Formula	Symmetry	System	Functional	Result	experiment
cesium strontium tantalum iodide (Cs₁₅SrTa₈I₄₈)	C2	-	r2SCAN+rVV10	computed band gap 0.00 eV	-
Ge3Sb4O12	I-43d	-	r2SCAN+rVV10	volume 15.0 Å³ per atom	-
GaAlAsP	R3m	Co substitutional on Al	the study of a defect (r2SCAN, against HSE06's band edges)	defect's formation energy in mid-gap, under the growth that favours it 1.32 eV	-
PbGe₄O₉	C2	-	r²SCAN	density 5.97 g/cm³; energy above competing phases 19 meV/atom; cohesive energy 4.87 eV/atom	PbGe4O9 (otjisumeite): density 5.77 g/cm³ (single crystal, calculated from X-ray cell)